MS1 gives NbMoS2Se2 (C2/m) (remark: doubtful: it includes the strain energy of another functional's geometry) a formation energy per atom of -0.8 eV atom⁻¹.

r2SCAN meta-GGA predicts that L12 TmAl3 has a formation energy per atom of -0.4 eV atom⁻¹.

r2SCAN meta-GGA predicts that CaGaBSnO6 (R3) has a formation energy per atom of -2.3 eV atom⁻¹.

PET-OMAD-S (machine-learned potential) gives Y2ZrAs3 (I4/mmm) a formation energy per atom of -1.4 eV atom⁻¹.

r2SCAN+SOC gives NbTi2Se6 (C2/m) (remark: doubtful: it includes the strain energy of another functional's geometry) a formation energy per atom of -1.2 eV atom⁻¹.

rVV10 gives Be2H3BO5 (P1) a formation energy per atom of -2.1 eV atom⁻¹.

LAK gives Pt5Ag3 (Cmmm) (remark: doubtful: it includes the strain energy of another functional's geometry) a formation energy per atom of 0.0 eV atom⁻¹.

MACE-MPA-0 (machine-learned potential) gives Mg4Au3Cu (R-3m) a formation energy per atom of -0.5 eV atom⁻¹.

MACE-MPA-0 (machine-learned potential) predicts that Ta5RhPt4 (P4/mmm) has a formation energy per atom of -0.6 eV atom⁻¹.

vdW-DF-C09 gives MgMoF6 (C2/m) a formation energy per atom of -2.9 eV atom⁻¹.

r2SCAN meta-GGA gives Nb2S (C2/m) a formation energy per atom of -0.8 eV atom⁻¹.

GGA-PBEsol gives Li2PbS2Se (Cmc2_1) a formation energy per atom of -0.7 eV atom⁻¹.

HSE06 hybrid DFT predicts that U2MoWN8 (I4/mmm) has a formation energy per atom of -0.4 eV atom⁻¹.

SevenNet-0 (machine-learned potential) predicts that Sc2GaAlO6 (R-3) has a formation energy per atom of -2.9 eV atom⁻¹.

SCAN predicts that Hf6CoZn2 (P-62m) (remark: doubtful: it includes the strain energy of another functional's geometry) has a formation energy per atom of -0.2 eV atom⁻¹.

HSE06 hybrid DFT predicts that CsBr2 (C2/m) has a formation energy per atom of -1.4 eV atom⁻¹.

PET-MAD-S 1.6 (machine-learned potential) gives BaSr3Po4 (Pm-3m) a formation energy per atom of -1.8 eV atom⁻¹.

r2SCAN meta-GGA predicts that Ca4Cu2S3O3 (C2) has a formation energy per atom of -1.9 eV atom⁻¹.

optB88-vdW gives ordered In0.75Ga0.25P (Pm-3m) a formation energy per atom of 0.0 eV atom⁻¹.

DFT-LDA gives Fe5Si3 (Cmmm) a formation energy per atom of -0.6 eV atom⁻¹. In experiments on Fe5Si3 (P63/mcm), the formation enthalpy is -245 kJ/mol, or -0.317 eV/atom (298 K).

DFT-LDA predicts that Ti2Co3Ir (R-3m) (remark: doubtful: it includes the strain energy of another functional's geometry) has a formation energy per atom of -0.5 eV atom⁻¹.

PET-MAD-S 1.6 (machine-learned potential) predicts that CdHg3S2Te2 (Amm2) has a formation energy per atom of -0.3 eV atom⁻¹.

DFT-LDA gives Pt2NiCu2Al7 (Cm) (remark: doubtful: it includes the strain energy of another functional's geometry) a formation energy per atom of -0.4 eV atom⁻¹.

PET-OMAD-S (machine-learned potential) gives Ta8Au (I4/mmm) a formation energy per atom of 0.0 eV atom⁻¹.